DFT results

| compound | system | theory | remark | E_ads of the reactant prior to reaction (more negative = stronger binding) [eV] | energy of the product relative to the separated reactants [eV] |
|---|---|---|---|---|---|
| Si(100)-(2×1):H with one H on each dimer atom | etch step (*Si)2(*SiH)SiH + NH3(g) → (*Si)(*SiH)SiH(NH2) + *SiH (NH3 breaking the Si-Si back bond), 1.18 nm² slab cell | RPBE//r2SCAN+rVV10 | not checked against measurements | 0.16 | 0.78 |